[r2SCAN+rVV10] SiMe3(OH) adsorbed on α-cristobalite SiO2(101) with 4.9 single silanols per nm², molecular adsorbate, areal density 0.61 nm⁻²: shortest hydrogen bond donated by surface O-H groups, H···O distance = 1.77 angstrom, largest change in silicon-oxygen bond length on adsorption = 0.030 angstrom, largest change in oxygen-hydrogen bond length on adsorption = 0.021 angstrom
[r2SCAN+rVV10] SiMe3(NEt2) adsorbed on amorphous Al2O3 with 7.2 OH per nm², molecular adsorbate, areal density 0.90 nm⁻² (remark: one small patch, and a learned potential made the glass; the surface is metastable, as it has a lower form): minimum H-bond length, surface O-H···N (H···acceptor distance) = 1.67 angstrom, largest change in silicon-nitrogen bond length on adsorption = 0.051 angstrom, largest change in carbon-nitrogen bond length on adsorption = 0.025 angstrom, largest change in silicon-carbon bond length on adsorption = -0.016 angstrom
[r2SCAN+rVV10] SiH3(NMe2) adsorbed on TiN(111), with a full layer of NH in the places of the next N, molecular adsorbate, areal density 1.08 nm⁻² (remark: an idealized termination): shortest hydrogen bond donated by surface N-H groups, H···N distance = 2.17 angstrom
[r2SCAN+rVV10] W(NtBu)2(NMe2)2 adsorbed on Si(100)-(2×1), with one OH and one H on each dimer, and every OH on the same side of the row, molecular adsorbate, areal density 0.42 nm⁻²: minimum H-bond length, surface O-H···N (H···acceptor distance) = 1.93 angstrom, largest change in tungsten-nitrogen bond length on adsorption = 0.031 angstrom, largest change in carbon-nitrogen bond length on adsorption = 0.012 angstrom